Simulation summary

[r2SCAN on r2SCAN+rVV10 geometries] (101) face of alpha-cristobalite SiO2 carrying 4.9 hydroxyls per square nanometre as single silanols, Mo atom (in Cl4HMoO; bonded to O and 4 Cl, and to O of the surface) of the adsorbed product of the step O-H* + MoOCl4 → O-MoCl4(OH)*, surface concentration Γ = 0.61 nm⁻² (remark: the product may have lower forms): ground-state QTAIM charge of Mo = 2.52 e
[TASK on r2SCAN+rVV10 geometries] wurtzite AlN(0001) film sandwiched between N-terminated NbN(111) electrodes under short-circuit conditions, 8-cation-layer monodomain film, abrupt interfaces, NaCl-type NbN strained to match (remark: the same calculation in HSE06 missed its lab check; an electrode reconstructed): Φ_n (P pointing away from the interface) = 5.27 eV, electron Schottky barrier height with polarization pointing toward the interface = 4.13 eV, Φ_p (P pointing away from the interface) = 0.71 eV, p-type Schottky barrier with polarisation pointing towards the interface = 1.85 eV
[RPBE] 3-atom Mn cluster on TiN(111) terminated by a complete NH layer at the positions of the next N layer, most stable configuration found, no reaction with the surface (remark: the same calculation in r2SCAN+rVV10 missed its lab check; rests on an intact structure that is metastable against reacting with the surface; its magnetic state differs between methods; an idealized termination): average adatom–adatom binding energy per atom of the cluster, isolated-adatom reference (positive = attractive) = 0.11 eV, dissociation energy for loss of one atom as an isolated adatom = 0.21 eV, binding energy per atom relative to free atoms (positive = bound) = 1.66 eV
[transition-state theory on CCSD(T)//PBE0-D3(BJ)] the gas-phase reaction La(NHMe)3 → LaH(NHMe)2 + HN=CH2 (remark: not checked against measurements; the saddle lies below the separated products): lg(k∞/s⁻¹) at T = 200 °C = -3.5, lg(k∞/s⁻¹) at T = 300 °C = 0.4, lg(k∞/s⁻¹) at T = 400 °C = 3.1
[RPBE//rev-vdW-DF2] the reaction CO* → C* + O* on Rh(111) precovered with 4.0 CHC per nm², 1.01 nm² cell (remark: the surface itself rearranges; the layer rearranges into a lower form than its reference; the barrier may be too high, as the path starts above the reactants' lowest state; the layer rearranges into a higher form than its reference, and a lower one may exist): E_a,rev (from separately adsorbed products) = 1.82 eV
[HSE06] HfZrO4 (HZO) (Pc, monoclinic), O(i), polar orthorhombic phase, Hf and Zr in alternate (001) planes, charge +1, spin 1/2, about C1 symmetry, nucleus: Zr with 7 O at 2.03 to 2.28 Å, 4.57 Å from the atom with the most spin (remark: this charge is never the stable one; the isotropic part is numerically unsure by about 3 MHz; the isotropic part lacks core polarization): zirconium-91 principal hyperfine coupling (smallest in magnitude) = -4.89 MHz, intermediate-magnitude principal value of the ⁹¹Zr hyperfine tensor = -4.98 MHz, largest-magnitude principal value of the ⁹¹Zr hyperfine tensor = -7.05 MHz
[PBE0-D3(BJ)//ωB97X-D3(BJ)] gas-phase dissociative ionization e⁻ + W(NtBu) → W⁺ + NtBu + 2 e⁻ (remark: not checked against measurements): thermochemical onset at 0 K = 12.78 eV
[HSE06 on r2SCAN+rVV10 geometries] α-In2Se3-structured Ga2Se3 single layer, biaxially strained by +1%, initialized in a polar state and then relaxed, six-coordinate metal layer above the four-coordinate one (remark: not checked against measurements): 2D electric polarization along the upward surface normal = -11.50 pC/m, electrostatic potential jump across the slab, top minus bottom vacuum = -1.298 V
[r2SCAN+rVV10] pseudomorphic Ag overlayer on Ir(110), θ = 1 ML: work function = 4.50 eV, shortest adlayer–Ir(substrate) interatomic distance, first adlayer = 2.83 angstrom, QTAIM (Bader) charge per atom of the first layer = 0.10 e, magnitude of the topmost atomic layer's Hirshfeld magnetic moment per atom (spin only) = 0.00 Bohr magnetons, ε_d − E_F (top layer) = -4.02 eV
[rev-vdW-DF2] reaction Ni(iPr-amd)* → Ni* + iPr-amd* on Ni-terminated δ-Ni2Si(100) (axes b < a < c), iPr-amd: N,N'-diisopropylacetamidinate (remark: this method missed its lab check): E_TS − E_IS, with the adsorbed reactant as initial state = 0.52 eV
[HISS] O at an interstitial site in low-density amorphous InGaZnO4, ρ = 4.75 g cm⁻³, peroxide when q = 0, with d(O–In) = 2.17, 2.25 Å for one O, d(O–Zn) = 2.09 Å and d(O–In) = 2.16 Å for the other, ε_F at the CBM, O-rich limit (½O2 reference) (remark: a learned potential made the glass; not checked against measurements, and a related check on crystals missed; a single hole may be bound too weakly; one site in one model; includes a lasting rearrangement of the glass): energy required to form the defect in charge state -1 = -0.29 eV
[r²SCAN] amorphous indium gallium oxide with an atomic In:Ga ratio of 2:1, Ga atom (neighbours O at 1.83, 1.93, 2.03 and 2.11 Å; H at 1.62 Å; nearest metal In at 3.10 Å; 1.62 Å from the defect) at an O vacancy holding two H (charge 0; as two H on metals; the missing O was bonded to 3 In and 1 Ga; nearest metals Ga at 1.9 Å, In at 2.2 Å, In at 2.3 Å, In at 2.5 Å and In at 3.4 Å) (remark: such values missed their lab check; a learned potential made the glass): gallium-71 quadrupolar coupling C_Q = -19.6 MHz, EFG asymmetry parameter η = 0.77
[r2SCAN+rVV10] bare ruthenium(0001), MoOF4 adsorbed, supercell area of 1.01 nm² (remark: the adsorbed molecule has a nearly broken bond): adsorption energy of the intact molecule, negative when bound = -2.47 eV
[PBE0-D3(BJ)/SMD//B3LYP-D4] aqueous cleavage of the As-O bond of As(OH)2-OAs(OH)2 (a cluster model of the native oxide of a III-V compound of As) by OH⁻, 3 further explicit waters, etchant at 1 mol/L, a second alternative to the lowest path found, dissociative path (remark: this method missed its lab check; rough, as a constrained structure stands in for a saddle): Gibbs free energy barrier at 25 °C (largest rise from the reactants or any preceding minimum) = 61.4 kJ/mol
[HSE06] GaBaGe (P63/mmc, hexagonal), r2SCAN-relaxed structure: mean Fermi velocity v_F = 5.31 ×10⁵ m/s
[rev-vdW-DF2//r2SCAN+rVV10] Si(110), with one H on each top Si atom, reaction Si-H* + PH2(tBu) → Si-PH(tBu)* + H2 (PH2(tBu) = (tert-butyl)phosphine), 1.25 nm² cell (remark: r2SCAN+rVV10 missed its lab check on barriers): transition-state energy relative to the adsorbed state = 1.87 eV, E_TS relative to the separated reactants = 1.56 eV
[rev-vdW-DF2] HN(CH3)2 adsorbed on Al-terminated θ-CuAl2(001) (remark: this method missed its lab check on binding energies): G_ads (harmonic), 10 Pa, 200 °C = 0.08 eV, G_ads (harmonic), 10 Pa, 300 °C = 0.33 eV, G_ads (harmonic), 10 Pa, 400 °C = 0.58 eV
[HSE06] substitutional As on the S site in freestanding 1T-SnS2 monolayer (remark: such values missed their lab check): ε(+/-) − E_v = 1.35 eV, E_c − ε(+/-) = 1.17 eV, vacuum-aligned ε(+1/-1) = -6.09 eV
[DD-r2SCAN] zincblende gallium(III) phosphide, H(i)–Mg(Ga) center, lowest-energy structure taken separately for each charge (remark: the pair may not be bound; not checked against measurements): minimum principal component of the elastic dipole tensor, charge state -2, Fermi level at the valence band maximum (positive for expansion) = 2.9 eV, intermediate principal value of the elastic dipole tensor (positive = expansive) for charge state -2, Fermi level at the VBM = 6.4 eV, P_1 in the -2 charge state for E_F = E_v (elastic dipole principal values ordered P_1 ≥ P_2 ≥ P_3, positive for dilatation of the crystal) = 7.4 eV
[rev-vdW-DF2] atomic H adsorbed on Co/Si-terminated CoSi(100) precovered with 7.7 O per nm², 1.17 nm² cell (remark: this method missed its lab check on clean surfaces; the surface itself rearranges; the layer rearranges into a lower form than its reference; an adsorbed state may be short-lived; the layer has a lower arrangement that the search missed): formation energy referenced to gas-phase H2 = -0.51 eV, ΔE_ads relative to the clean surface (positive = weaker adsorption) = -0.29 eV
[transition-state theory on r2SCAN+rVV10] single Sb adatom at a close-packed step of Mo(110) (remark: this method missed its lab check on barriers; the slab's magnetism may be an artefact): k_edge per path for hopping along the step foot (T = 25 °C) = 1900 s⁻¹, k_edge per path for hopping along the step foot (T = 100 °C) = 120000 s⁻¹, k_edge per path for hopping along the step foot (T = 250 °C) = 1.4e+07 s⁻¹, k_edge per path for hopping along the step foot (T = 400 °C) = 1.9e+08 s⁻¹
[r2SCAN-D4//ωB97X-D3(BJ)] gas-phase dissociative electron attachment e⁻ + Ni(MeCp)(OH) → Ni(OH)⁻ + MeCp (remark: not checked against measurements; a ground state's spin is unsure): thermochemical onset at 0 K = 2.44 eV
[HSE06 ΔSCF] amorphous Al2O3 on amorphous InGa3Zn2O8, O atom (bonded to 3 Al at 1.77 to 1.86 Å; 3.3 Å from the defect's centre; 2.4 Å into the amorphous Al2O3 from the interface) at an O vacancy with added 2 H (charge +2; 0.9 Å into the amorphous InGa3Zn2O8 from the interface) in a stack (remark: atoms' shifts narrowly missed their lab check; one small model of the interface; includes a wider rearrangement of the stack; includes this model's interface dipole): O 1s core-electron binding energy shift (ΔCEBE), zeroed at the interior average of the amorphous InGa3Zn2O8 film without the defect = 1.51 eV
[HSE06] Si on Mo's site in a stack of amorphous Al2O3 between Mo(110) electrodes with 6.2 more O per nm², in the electrode's outer plane at interface 1, at a site bonded to 6 Mo + 3 O, 8.9×10¹³ per cm² (remark: one site in one model; a hybrid's energy for a metal is a doubtful reference; not checked against measurements): formation energy at the electrode's Fermi level (against Si and bcc Mo) = -0.32 eV
[LDA on r2SCAN+rVV10 geometries] paired Sc_Al and O_N substituents at the 180° DW on (11-20) in wz-AlN, armchair polarity inversion boundary, defect pair with q = +1 at (0.333, 0.667, 0) and (0.333, 0.667, -0.5) in nonpolar parent coordinates, areal pair density 1/(107 Å²), migrating boundary held planar (remark: not checked against measurements; uncorrected for its images' field, which can attract the wall): activation energy of the single wall step that crosses the defect, taken in the easier direction = 1.579 eV, ΔE‡ of the domain-wall step through the defect, harder direction = 1.731 eV, E_a for domain-wall motion past the defect (overall, easy direction) = 2.074 eV, overall energy barrier for the domain wall to pass the defect, harder direction = 2.320 eV
[r2SCAN ΔSCF on r2SCAN+rVV10 geometries] clean α-Al2O3(0001) surface, surface Al atom (bonded to 3 O, and to F of the adsorbate; 0.5 Å above the adsorbate-free surface's top heavy atom) beside reacted HF (split into F (on Al) and H (on O)), surface concentration Γ = 0.73 nm⁻² (remark: its lab check passed, but had no case like this; other products may be lower): XPS chemical shift of Al 2p3/2 from the substrate component = -0.10 eV, Al 2p3/2 initial-state shift vs. the substrate line = -0.82 eV, relaxation contribution to the Al 2p3/2 chemical shift with respect to the substrate peak = 0.72 eV
[transition-state theory on r2SCAN+rVV10] bare tungsten(110), reaction SiH3(NSi2H6) → SiH2(NSi2H6)* + H*, cell footprint 1.13 nm², gas pressure set to 10 Pa (remark: this method missed its lab check on sticking probabilities): decadic logarithm of the reverse reaction rate constant, k in s⁻¹, at 250 °C = 9.4, decadic logarithm of the reaction probability per incident molecule at 250 °C = 0.0
[HSE06 ΔSCF] amorphous SiO2 on amorphous InGaZnO4, In atom (bonded to 5 O at 2.02 to 2.25 Å; 2.6 Å from the defect's centre; 1.0 Å into the amorphous InGaZnO4 from the interface) at an O vacancy with added H (charge +2; spin moment 1 μB; 1.4 Å into the amorphous InGaZnO4 from the interface) in a stack (remark: atoms' shifts narrowly missed their lab check; one small model of the interface; the mean of any spin-split line; includes a wider rearrangement of the stack; atoms move off their sites; the passivant doesn't stay bonded at the defect): In 3d core-electron binding energy shift (ΔCEBE), zeroed at the interior average of the amorphous InGaZnO4 film without the defect = 1.24 eV
[r2SCAN with a full core hole] amorphous 1:3:6 indium-gallium-zinc oxide, O atom (neighbours Ga at 1.82 Å (which has 4 O), Zn at 1.97 Å (5 O), In at 2.03 Å (6 O)), quenched structure 4, no defects, broadening of 1 eV, energy axis shifted so the ZnO peak matches experiment (remark: not checked against measurements; a learned potential made the glass): cross section at the 1st of 3 maxima in the O K-edge NEXAFS spectrum = 0.78 Mb, cross section at the 2nd of 3 maxima in the O K-edge NEXAFS = 0.94 Mb, O K-edge absorption cross section at the 3rd of 3 peaks = 0.36 Mb
[HSE06] β-silicon nitride, Pd(i): nearest-neighbour Pd–N distance, charge state +2 = 2.40 angstrom, nearest-neighbour Pd–N distance, charge state +1 = 2.40 angstrom, nearest-neighbour Pd–N distance, charge state 0 = 2.42 angstrom, nearest-neighbour Pd–Si distance, charge state -2 = 2.39 angstrom
[PBEsol on r2SCAN geometries] substitutional Mg on the Ti site in amorphous TiSi, sample mean, one value per site (remark: not checked against measurements; a learned potential made the glass; sites were chosen for an easy hop of the host's atom): vacancy-mediated migration barrier into an adjacent Ti vacancy = 0.42 eV
[ωB97M-V//ωB97X-D3(BJ)] dissociation of gas-phase BrF4⁺ into BrF3⁺ and F (remark: not checked against measurements): dissociation energy at 0 K = 2.28 eV